With HSE, we obtain for monoclinic ScOF [P21/c] a net magnetization of 0.00 μ_B/atom. Calculations on Ag₂ZnSiTeS₃ [Cm] with r²SCAN yield a net magnetization of 0.00 μ_B/atom. Calculations on Sb2AsS2 [C2/m] with r²SCAN yield a net magnetization of 0.00 μ_B/atom. With r²SCAN, we obtain for Ag₂BeGeO₄ [I-4] a net magnetization of 0.00 μ_B/atom.